DFT results

According to rev-vdW-DF2, the band of the antisymmetric deformation of SiH3 bonded to Si (2 modes per cell) at the reacting site after the step Si2H6(g) → Si2H5* + H* (at neighbouring atoms of two dimers in one row (bare Si and bare Ge)) on bare Si(001) slab with the (2×1) reconstruction (slab model with a cell area of 2.4 nm²) (remark: the product may have lower forms) has an intensity-weighted average harmonic wavenumber of 899 cm^-1.
According to RPBE at r2SCAN's lattice, oxygen-site fluorine neighboring silicon-site carbon in low quartz (SiO$_{2}$) (charge 0, C1 symmetry, local vibrational mode: the highest of 4, mainly a stretch of O-C) (remark: its lab check passed, but had no case like this) has a harm. freq. of 1263 cm^-1.